Task: estimate the HSE result for a neutral Sc-on-Zn antisite defect in ScPdZn4 (F-43m) (24-atom simulation cell).
Answer: density of states N(E) averaged over approximately EF ± 0.4 eV 0.457 states/eV per atom